First-principles data

MACE-MPA-0 (machine-learned potential) run on BaCa₄Te₅ in C2/m finished: lowest ω_opt(Γ) (< 0 if imaginary) = 52.35 cm^-1